We ran r2SCAN meta-GGA on Zn_i in cubic K2Zn3Sn2Sb6 (potassium zinc tin antimonide) in I-43m (remark: in a cell of 26 atoms, may include the filling of a band) and found that its binding energy of a single interstitial Zn atom is -0.50 eV and its voltage on addition of one Zn atom is -0.25 V.